[GGA-PBEsol] Al1 Au3 Pd4 (space group I4/mmm), (100) slab, 6.1 Å film: density of states within about 0.2 eV of the Fermi level = 0.481 states/eV per atom
[r²SCAN] PtSn2 (space group P21/c), (001) surface, 12.0 Å film: density of states within about 0.2 eV of the Fermi level = 0.369 states/eV per atom
[r²SCAN] Ag4 Cu1 In1 (space group P4/mmm): density of states within about 0.2 eV of the Fermi level = 0.274 states/eV per atom
[HSE] IrPt (space group P4/nmm), (100) surface, 8.2 Å film: density of states within about 0.2 eV of the Fermi level = 0.997 states/eV per atom
[GGA-PBEsol] Co3 Cu3 Ni1 (space group I4mm): density of states within about 0.2 eV of the Fermi level = 0.861 states/eV per atom, spin polarisation near the Fermi level = -59.88 %, largest spin moment on one atom = 1.620 μB
[HISS] Ir4 Mg1 Sc5 (space group P4/mmm): density of states within about 0.2 eV of the Fermi level = 0.233 states/eV per atom
[GGA-PBEsol] Ag4Cu (space group P4/mmm), (110) surface, 8.1 Å film (remark: doubtful): density of states within about 0.2 eV of the Fermi level = 0.288 states/eV per atom
[HSE] In2 Ir1 Mg4 Pd1 (space group P-6m2): density of states within about 0.2 eV of the Fermi level = 0.422 states/eV per atom
[r²SCAN] YZr2Ga (space group Cmcm), (001) surface, 8.3 Å film: density of states within about 0.2 eV of the Fermi level = 1.050 states/eV per atom
[r²SCAN] B3 V1 (space group R-3m), (11-20) slab, 5.8 Å film: density of states within about 0.2 eV of the Fermi level = 0.304 states/eV per atom
[LDA] Au5 Ga2 Zn2, thin film exposing the (001) face, about 10 Å thick (on the ordered crystal's own axes) (remark: doubtful): density of states within about 0.2 eV of the Fermi level = 0.248 states/eV per atom
[GGA-PBEsol] La9Ga4 (space group I4/m), (101) surface, 9.3 Å film: density of states within about 0.2 eV of the Fermi level = 1.190 states/eV per atom